HSE06 gives the complex formed by La incorporated on the Hf sublattice and Mg incorporated on the Hf sublattice in ferroelectric orthorhombic hafnium(IV) oxide (charge 0, spin 1/2, about C1 symmetry, nucleus: Hf with 7 O at 2.02 to 2.25 Å, 4.59 Å from the atom with the most spin) (remark: the electron may be partly the host's own; the isotropic part lacks core polarization) a principal ¹⁷⁷Hf hyperfine value (smallest in size) of 3.37 MHz, a principal ¹⁷⁷Hf hyperfine value (middle in size) of 3.44 MHz and a principal ¹⁷⁷Hf hyperfine value (largest in size) of 7.36 MHz.